[rev-vdW-DF2] GeBi3SbTe7 [P3m1], -2.4% uniaxial strain along [11-20]: computed band gap = 0.29 eV
[GGA-PBE] SnC [P6_3mc]: computed minimum direct energy gap = 0.726 eV